Calculated properties

Calculations on the gas-phase ligand exchange Si(CH3)3(OCH3) + Al(CH3)3 → Si(CH3)4 + Al(CH3O)(CH3)2 with ωB97M-V//ωB97X-D3(BJ) (remark: not checked against measurements) yield an enthalpy of reaction at 298 K of -36.6 kJ/mol, a Gibbs free energy of reaction at 100 °C and 1 bar of -30.3 kJ/mol, a Gibbs free energy of reaction at 200 °C and 1 bar of -29.2 kJ/mol, a Gibbs free energy of reaction at 300 °C and 1 bar of -28.1 kJ/mol and a Gibbs free energy of reaction at 400 °C and 1 bar of -27.0 kJ/mol.

With PW6B95-D3(BJ)//ωB97X-D3(BJ), we obtain for the gas-phase abstraction VOCl3 + CH3 → VOCl2 + CH3Cl (remark: the same calculation in ωB97M-V missed its lab check on transition metals' reaction enthalpies) an enthalpy of reaction at 298 K of -51.6 kJ/mol.

Calculations on the vapor-phase ligand metathesis of IrCl(CO)3 with SiH(CH3)3 giving IrH(CO)3 and SiCl(CH3)3 with PBE0-D3(BJ)//ωB97X-D3(BJ) (remark: not checked against measurements) yield an enthalpy of reaction at 298 K of -47.6 kJ/mol.

With ωB97M-V//ωB97X-D3(BJ), we obtain for the gas-phase abstraction Ru(CH3)Cp(CO)2 + Cl → Ru(CH2)Cp(CO)2 + HCl (remark: this method missed its lab check on transition metals' reaction enthalpies) an enthalpy of reaction at 298 K of -15.3 kJ/mol, a Gibbs free energy of reaction at 100 °C and 1 bar of -29.5 kJ/mol, a Gibbs free energy of reaction at 200 °C and 1 bar of -33.5 kJ/mol, a Gibbs free energy of reaction at 300 °C and 1 bar of -37.5 kJ/mol and a Gibbs free energy of reaction at 400 °C and 1 bar of -41.6 kJ/mol.

With CCSD(T)//ωB97X-D3(BJ), we obtain for the vapor-phase ligand metathesis of ZnCl2 with SiH2I2 giving ZnClI and SiH2ClI (remark: not checked against measurements) an enthalpy of reaction at 298 K of -34.3 kJ/mol.

With r²SCAN-D4//ωB97X-D3(BJ), we obtain for the gas-phase protolysis Ir(acac)(cod) + (CH3)3CNH2 → Ir((CH3)3CNH)(cod) + Hacac (Hacac: acetylacetone (enol), acac: acetylacetonate, cod: 1,5-cyclooctadiene) (remark: the same calculation in ωB97M-V missed its lab check on transition metals' reaction enthalpies) an enthalpy of reaction at 298 K of 145.4 kJ/mol.

Calculations on the vapor-phase ligand metathesis of Co(CH2CHCH2)(CO)3 with Al(CH3)3 giving Co(CH3)(CO)3 and Al(CH2CHCH2)(CH3)2 with CCSD(T)//ωB97X-D3(BJ) (remark: not checked against measurements; a large T1 diagnostic) yield an enthalpy of reaction at 298 K of 132.1 kJ/mol.

With PBE0-D3(BJ)//ωB97X-D3(BJ), we obtain for the vapor-phase ligand metathesis of TiH2I2 with AlH3 giving TiH3I and AlH2I (remark: not checked against measurements) an enthalpy of reaction at 298 K of 45.9 kJ/mol.

With CCSD(T)//PBE0-D3(BJ), we obtain for the gas-phase reaction cyclo[C(CHCHO)CHCHCHCH] → cyclo[C(CHCO)CHCHCHCH] + H a reaction enthalpy at 298 K of 322.9 kJ/mol.

Calculations on the gas-phase protolysis SiHFI2 + HF → SiF2I2 + H2 with CCSD(T)//ωB97X-D3(BJ) yield an enthalpy of reaction at 298 K of -128.3 kJ/mol.

With PBE0-D3(BJ)//ωB97X-D3(BJ), we obtain for the protonolysis reaction RhF6 + (CH3)2NNH2 → Rh(CH3N(CH3)NH)F5 + HF in the gas phase (remark: the same calculation in ωB97M-V missed its lab check on transition metals' reaction enthalpies; a species has a lower, rearranged form) an enthalpy of reaction at 298 K of -370.7 kJ/mol.

Calculations on AlH(CH3)Cl + HCl → AlHCl2 + CH4 (gas-phase protonolysis) with r²SCAN-D4//ωB97X-D3(BJ) yield an enthalpy of reaction at 298 K of -157.4 kJ/mol.

Calculations on the gas-phase protolysis Ga(C2H5)2Cl + HCl → Ga(C2H5)Cl2 + C2H6 with r²SCAN-D4//ωB97X-D3(BJ) yield an enthalpy of reaction at 298 K of -134.8 kJ/mol.

Calculations on the gas-phase reaction CH2CCHCHCHCCH → CH2CCHCCCCH + H2 with ωB97M-V//PBE0-D3(BJ) (remark: not checked against measurements) yield a reaction enthalpy at 298 K of 185.1 kJ/mol.

With r²SCAN-D4//ωB97X-D3(BJ), we obtain for the gas-phase silylation MoI4 + SiH2Cl2 → Mo(SiHCl2)I3 + HI (remark: not checked against measurements) an enthalpy of reaction at 298 K of 99.8 kJ/mol.

With PBE0-D3(BJ)//ωB97X-D3(BJ), we obtain for the gas-phase ligand exchange Zr(N(CH3)2)4 + Zn(C2H5)2 → Zr(N(CH3)2)3(C2H5) + Zn(N(CH3)2)(C2H5) (remark: not checked against measurements) an enthalpy of reaction at 298 K of 71.5 kJ/mol.